Calculated properties

At the HSE06 on r2SCAN geometries level, an O atom (bonded to 2 In and 2 Ga; 3.55 Å from the defect) at interstitial H (charge -1; as a hydroxyl; nearest metals Zn at 2.3 Å, In at 2.5 Å, In at 2.6 Å, In at 2.6 Å and In at 2.8 Å) in amorphous In-Ga-Zn oxide (In:Ga:Zn = 4:1:1) (remark: such values missed their lab check; a learned potential made the glass; it may ionize in a larger cell; metals trap two of the electrons, and in HSE06 such forms are almost never as stable as charge +1) shows an electric quadrupole coupling constant C_Q of the O-17 nucleus of -2.21 MHz. According to HSE06 on r2SCAN geometries, an O atom (bonded to 2 In and 2 Zn; 3.02 Å from the defect) at an O vacancy holding two H (charge +2; as one H on metal and a hydroxyl; the missing O was bonded to 1 In, 1 Ga and 1 Zn; nearest metals Zn at 1.9 Å, Ga at 2.0 Å, In at 2.5 Å, Ga at 2.7 Å and Ga at 3.1 Å) in amorphous InGaZnO4 (remark: such values missed their lab check; a learned potential made the glass; the sign means little, as η is near 1) has an electric quadrupole coupling constant C_Q of the O-17 nucleus of -2.26 MHz. According to LAK on r2SCAN geometries, an O atom (bonded to 3 Ga; 2.64 Å from the defect) at an O vacancy holding one H (charge +1; as H on metal; the missing O was bonded to 3 Ga; nearest metals Ga at 1.7 Å, Ga at 2.5 Å, Ga at 2.6 Å, Ga at 3.6 Å and Ga at 3.6 Å) in amorphous Ga2O3 (remark: such values missed their lab check; a learned potential made the glass; includes a lasting rearrangement of the glass) has an electric quadrupole coupling constant C_Q of the O-17 nucleus of 5.98 MHz. At the HSE06 on r2SCAN geometries level, an O atom (bonded to 3 Zn; 3.01 Å from the defect) at an O vacancy holding two H (charge 0; as two H on metals; the missing O was bonded to 4 Zn; nearest metals Zn at 1.9 Å, Zn at 2.0 Å, Zn at 2.1 Å, Zn at 2.1 Å and Zn at 3.7 Å) in amorphous In-Ga-Zn oxide (In:Ga:Zn = 1:1:4) (remark: such values missed their lab check; a learned potential made the glass; includes a lasting rearrangement of the glass) shows an electric quadrupole coupling constant C_Q of the O-17 nucleus of -3.56 MHz. At the LAK on r2SCAN geometries level, an O atom (bonded to 1 In, 1 Ga and 2 Zn at 1.92 to 2.37 Å) in amorphous In-Ga-Zn-O (In:Ga:Zn = 4:2:3) (quenched, defect-free, sample ID 4) (remark: such values missed their lab check; a learned potential made the glass) shows an electric quadrupole coupling constant C_Q of the O-17 nucleus of -2.01 MHz. According to HSE06 on r2SCAN geometries, an O atom (bonded to 1 Ga and 3 Zn; 3.02 Å from the defect) at an O vacancy holding two H (charge +2; as one H on metal and a hydroxyl; the missing O was bonded to 1 In and 2 Zn; nearest metals Zn at 1.9 Å, In at 2.2 Å, Zn at 2.4 Å, In at 3.1 Å and Zn at 3.6 Å) in amorphous In-Ga-Zn oxide (In:Ga:Zn = 2:1:3) (remark: such values missed their lab check; a learned potential made the glass) has an electric quadrupole coupling constant C_Q of the O-17 nucleus of 3.36 MHz. According to LAK on r2SCAN geometries, an O atom (bonded to 3 In and 1 Zn; 2.90 Å from the defect) at interstitial H (charge +1; as a hydroxyl; nearest metals In at 2.5 Å, In at 2.7 Å, In at 2.7 Å, Zn at 2.8 Å and Zn at 3.0 Å) in amorphous In-Ga-Zn-O (In:Ga:Zn = 5:1:6) (remark: such values missed their lab check; a learned potential made the glass) has an electric quadrupole coupling constant C_Q of the O-17 nucleus of 2.96 MHz. At the HSE06 on r2SCAN geometries level, an O atom (neighbours Ga at 1.84 Å (which has 4 O), Ga at 1.92 Å (4 O), Zn at 2.03 Å (4 O); 2.14 Å from the defect) at an O vacancy (charge 0; the missing O was bonded to 1 In, 2 Ga and 1 Zn; nearest metals Ga at 1.6 Å, In at 1.7 Å, Ga at 2.1 Å, Zn at 2.5 Å and Zn at 3.6 Å) in amorphous In-Ga-Zn-O (In:Ga:Zn = 1:2:1) (remark: such values missed their lab check; a learned potential made the glass) shows an electric quadrupole coupling constant C_Q of the O-17 nucleus of 6.12 MHz and an EFG asymmetry parameter η of 0.62.